{"compound": "SnRuLa", "space_group": "C2/m, #12", "method": "r²SCAN", "σ_abs/V for a small spherical nanoparticle in water at λ = 400–700 nm [μm²/μm³]": 13, "σ_abs/V for a small spherical nanoparticle in water at λ = 700–1350 nm [μm²/μm³]": 5.0}